We ran HSE06 on r2SCAN geometries on an O atom (bonded to 1 In, 1 Ga and 2 Zn; 3.96 Å from the defect) at an O vacancy holding one H (charge -1; as H on metal; the missing O was bonded to 3 In and 1 Ga; nearest metals In at 2.1 Å, In at 2.3 Å, Ga at 2.4 Å, In at 2.6 Å and Ga at 3.7 Å) in amorphous InGaZnO₄ (a-InGaZnO₄) (remark: such values missed their lab check; a learned potential made the glass; metals trap two of the electrons, and in HSE06 such forms are almost never as stable as charge +1; the sign means little, as η is near 1) and found that its quadrupole coupling C_Q of ¹⁷O is -2.50 MHz.